DD-PBE0 on HSE06 geometries run on zinc-blende SiGe (F-43m), Ga on Si's site next to a vacancy of Si, an ordered alloy, charge 0, spin 1/2, about C1 symmetry, nucleus: Ge with 2 Si at 2.43 to 2.45 Å and 1 Ga at 2.56 Å, 3.63 Å from the atom with the most spin (remark: the isotropic part lacks core polarization) finished: isotropic hyperfine coupling A_iso of the ⁷³Ge nucleus = -40.5 MHz, ⁷³Ge dipolar hyperfine constant T (A∥ = a_iso + 2T) = -2.27 MHz
RPBE run on 2-atom Co cluster on the bare RuAl(110) surface, lowest-energy geometry found, no chemical reaction with the support (remark: the same calculation in r2SCAN+rVV10 missed its lab check) finished: binding energy per atom relative to isolated adatoms (positive = bound) = 0.03 eV, E_(N−1) + E_1 − E_N (adsorbed clusters and isolated adatom) = 0.06 eV, energy per metal atom referenced to the bulk phase of the metal = 0.88 eV, average energy per atom needed to remove all atoms of the cluster from the surface to vacuum as free atoms = 3.47 eV
HSE06 run on Nb on Sn's site in free-standing monolayer 1T-SnS2 (remark: such values missed their lab check) finished: (+/0) defect level above the top of the valence band = 1.20 eV, (+/0) defect level below the bottom of the conduction band = 1.32 eV, (+1/0) charge transition level relative to the vacuum level = -6.24 eV, (0/-) defect level above the top of the valence band = 2.00 eV, (0/-) defect level below the bottom of the conduction band = 0.52 eV, (0/-1) charge transition level relative to the vacuum level = -5.44 eV
r2SCAN run on cubic yttrium sesquioxide (Ia-3, no. 206), (Zr_Y–O_i) defect complex, charge +1, C1 symmetry, local vibrational mode: the only one, mainly a stretch of O-O finished: squared amplitude of the normalized mass-weighted eigenvector on one O atom at a distance of 1.48 Å from the defect O = 0.53, kinetic energy distribution (KED) fraction for the O atom in the defect = 0.47, angle between ⟨110⟩ and the displacement of the defect O atom = 3 °